Computed values

rev-vdW-DF2//r2SCAN+rVV10 run on OH-terminated amorphous SiO₂ (4.1 OH nm⁻²), reaction O-H* + Hf(NMe2)4 → O-Hf(NMe2)3* + HNMe2 (Hf(NMe2)4 = tetrakis(dimethylamido)hafnium) at a full inhibitor layer of (3-aminopropyl)triethoxysilane (bound by APTES + H* → SiC7H18NO2* + C2H6O; 1.4 per nm²), 1.45 nm² surface unit cell (remark: not checked against measurements; from a constrained structure, not a true saddle; one patch of a glass that a learned potential made; the slab has a lower form) finished: energy of the transition state with respect to the separated reactants = -0.03 eV, activation barrier from the adsorbed state = 0.56 eV
r2SCAN+rVV10 run on TiN(100) (clean surface), reaction Ru(EtCp)2 → C14H17Ru* + H* (by C-H scission, on the surface's metal atoms; Ru(EtCp)2 = bis(ethylcyclopentadienyl)ruthenium) at a full inhibitor layer of butanal (bound by butanal → C4H7O* + ½ H2; 5.6 per nm²), less one molecule per cell,, 1.78 nm² surface unit cell (remark: not checked against measurements; a higher saddle may lie on the way; an unconfirmed saddle) finished: energy of the transition state with respect to the separated reactants = 1.58 eV, activation barrier from the adsorbed state = 2.27 eV, shift of the transition-state energy by the inhibitor, inhibited less uninhibited surface, each at its best site = 1.26 eV
optB88-vdW//r2SCAN+rVV10 run on OH-terminated amorphous Al₂O₃ (7.2 OH nm⁻²), reaction [C4H12NSi]* + Mo(C6H6)2 → [C4H12NSi]Mo(C6H6)* + C6H6 at a full inhibitor layer of bis(dimethylamino)dimethylsilane (bound by SiMe2(NMe2)2 + H* → SiC4H12N* + C2H7N; 1.8 per nm²), 1.11 nm² surface unit cell (remark: not checked against measurements; a structure isn't fully relaxed; from a constrained structure, not a true saddle; one patch of a glass that a learned potential made; the slab has a lower form; the true top may be higher) finished: energy of the transition state with respect to the separated reactants = 1.49 eV
optB88-vdW//r2SCAN+rVV10 run on OH-terminated amorphous HfO₂ (6.7 OH nm⁻²), reaction O-H* + HfCp(NMe2)3 → O-Hf(C5H5)(NMe2)2* + HNMe2 (HfCp(NMe2)3 = (cyclopentadienyl)tris(dimethylamido)hafnium) at a full inhibitor layer of butanoic acid (bound by nPrCOOH + OH* → C4H7O2* + H2O; 5.0 per nm²), 1.19 nm² surface unit cell (remark: not checked against measurements; from a constrained structure, not a true saddle; one patch of a glass that a learned potential made) finished: energy of the transition state with respect to the separated reactants = 7.97 eV, activation barrier from the adsorbed state = 9.04 eV, shift of the transition-state energy by the inhibitor, inhibited less uninhibited surface, each at its best site = 9.71 eV
r2SCAN+rVV10 run on clean Ru(0001) surface, reaction Hf(NMe2)4 → C8H23HfN4* + H* (by C-H scission; Hf(NMe2)4 = tetrakis(dimethylamido)hafnium) at a full inhibitor layer of C6H6 (bound by C6H6 → C6H6*; 2.5 per nm²), less one molecule per cell,, 1.57 nm² surface unit cell (remark: not checked against measurements; an unconfirmed saddle; the inhibitors move aside, over an unknown barrier) finished: energy of the transition state with respect to the separated reactants = -0.36 eV, activation barrier from the adsorbed state = 0.73 eV, shift of the transition-state energy by the inhibitor, inhibited less uninhibited surface, each at its best site = 3.21 eV
optB88-vdW//r2SCAN+rVV10 run on non-crystalline Si₃N₄ with 4.3 surface NH₂ and 4.3 surface NH per square nanometer, reaction [C7H5O2]* + HfCl4 → Cl* + [C7H5O2]HfCl3 at a full inhibitor layer of benzoic acid (bound by PhCOOH + NH2* → C7H5O2* + NH3; 4.3 per nm²), 1.16 nm² surface unit cell (remark: not checked against measurements; a higher saddle may lie on the way; its edge-sharing tetrahedra may be unusually reactive; one patch of a glass that a learned potential made; the slab has a lower form) finished: energy of the transition state with respect to the separated reactants = 2.42 eV, activation barrier from the adsorbed state = 2.96 eV
r2SCAN+rVV10 run on clean W(110) surface, reaction [C5H14NSi]* + HfCp2Me2 → Me* + [C5H14NSi]Hf(C5H5)2Me* (HfCp2Me2 = bis(cyclopentadienyl)dimethylhafnium) at a full inhibitor layer of (dimethylamino)trimethylsilane (bound by SiMe3(NMe2) → SiC5H14N* + ½ H2; 2.0 per nm²), 1.48 nm² surface unit cell (remark: not checked against measurements; from a constrained structure, not a true saddle) finished: energy of the transition state with respect to the separated reactants = 1.34 eV, activation barrier from the adsorbed state = 1.99 eV
PBE0-D3(BJ) on r2SCAN+rVV10 geometries run on methyl-terminated OSG (SiCOH) with Me/Si = 1.0 (Si₂₂C₂₂O₃₃H₆₆ cell), reaction Si-O + H2 → Si-H + H-O of one molecule with one Si-O bond, minimum over the sampled bonds of this type (remark: barely checked against measurements; the glass is a bond-switching model; probably about 0.2 eV too low, to judge by coupled cluster on molecules) finished: saddle-point energy (isolated molecule + pristine glass taken as zero) = 2.39 eV